normal Zn-O bond near the interface of a-Al2O3 on a-InGaZn4O7, 0.1 Å into the amorphous InGaZn4O7 from interface 2, total charge 0, reaction: Zn-O + H2O → Zn-OH + H-O by DFT (r2SCAN) (remark: one path at one site in one model; the bonds that change differ from those named; an end point may not be fully relaxed; not checked against measurements) => energy of the initial state relative to the neutral site alone and H2O in the gas 0.14 eV
V_O defect in the interface region of SiO2 on Si(001), 0.0 Å into the Si from interface 1, total charge 0, reaction: Si-Si + H2O → Si-OH + H-Si by RPBE (remark: one path at one site in one model; may include a change elsewhere in the stack; an end point may not be fully relaxed; not checked against measurements) => energy of the initial state relative to the neutral site alone and H2O in the gas 0.59 eV, energy of the transition state relative to the neutral site alone and H2O in the gas 2.65 eV, energy of the final state relative to the neutral site alone and H2O in the gas 0.57 eV